Calculated properties

compound; theory; work of separation [J/m²]; shear stiffness [GPa/nm]; gap between the layers' outermost nuclei [Å]
2L-GeAs₂; r2SCAN+rVV10; 0.325; 20.5; 1.35